Computed values

BiAu2InSb2 (R3m, no. 160), (11-20) slab, 9.3 Å thick film; DFT (PBE); specific surface energy 0.38 J/m2
hexagonal close-packed Ir, (10-10) slab, 11.8 Å thick film; DFT (PBEsol); specific surface energy 2.73 J/m2
Cu2SrO3 (Cmmm, no. 65), (100) slab, 5.9 Å thick film; r2SCAN meta-GGA; specific surface energy 1.03 J/m2
Zr2HfN3 (Immm, no. 71), (001) slab, 9.6 Å thick film; PET-OMAD-S (machine-learned potential); specific surface energy 2.68 J/m2
Ge2N2O (Cmc21), (010) surface, 11.6 Å film; DFT (PBE) (remark: doubtful: it includes the strain energy of another functional's geometry); specific surface energy 1.44 J/m2
GaInScN3 (P3m1, no. 156), (11-20) slab, 7.9 Å thick film; DFT (PBEsol); specific surface energy 2.07 J/m2
ThB12 (Fm-3m, no. 225), (001) slab, 11.3 Å thick film; DFT (PBEsol); specific surface energy 3.74 J/m2
Ta2Si (I4/mcm, no. 140), (101) slab, 7.8 Å thick film; DFT (PBE) (remark: doubtful: it includes the strain energy of another functional's geometry); specific surface energy 2.69 J/m2
AlGa2InSb4 (P3m1, no. 156), (11-20) slab, 4.4 Å thick film; PET-MAD-S 1.6+D3(BJ) (machine-learned potential); specific surface energy 0.55 J/m2
wurtzite AgBr, (11-20) slab, 13.1 Å thick film; DFT (PBE) (remark: doubtful: it includes the strain energy of another functional's geometry); specific surface energy 0.08 J/m2
Zn2NiPt (Pmmm, no. 47), (110) slab, 10.7 Å thick film; optB88-vdW (remark: doubtful: it includes the strain energy of another functional's geometry); specific surface energy 1.42 J/m2
HfTi2N3 (Immm), (001) surface, 18.5 Å film; DFT-LDA (remark: doubtful: it includes the strain energy of another functional's geometry); specific surface energy 3.05 J/m2
Ge2Si5C (I-4, no. 82), (100) slab, 5.3 Å thick film; PET-OMat-S (machine-learned potential); specific surface energy 1.10 J/m2
Al3PAs2 (P3m1, no. 156), (11-20) slab, 7.9 Å thick film; DFT (PBEsol); specific surface energy 0.84 J/m2
InCuAg2 (P3m1, no. 156), (11-20) slab, 6.0 Å thick film; DFT (PBEsol); specific surface energy 0.78 J/m2
WC (Cmcm, no. 63), (001) slab, 5.9 Å thick film; DFT (PBE) (remark: doubtful: it includes the strain energy of another functional's geometry); specific surface energy 3.21 J/m2 [experiment: WC (P-6m2): mean surface energy = 2.8 J/m²]